Simulation summary

Within DFT (PBEsol), CdHgS2 in Pna21 (+0.75% biaxial strain in the (001) plane) is found to have a cell volume per atom of 25.2 Å³ per atom.
Within DFT (PBEsol), triclinic Ti$_{4}$NbW$_{3}$Cu$_{4}$ in P$\bar{1}$ (at 10 GPa) is found to have a cell volume per atom of 13.8 Å³ per atom.
Within MACE-MPA-0+D3(BJ) (machine-learned potential), orthorhombic YBO$_{2}$Se in Cmc2$_{1}$ is found to have a cell volume per atom of 19.0 Å³ per atom.
Mo3NbC2N2 in R-3m was studied in PET-MAD-S 1.6 (machine-learned potential), where its cell volume per atom equals 10.6 Å³ per atom.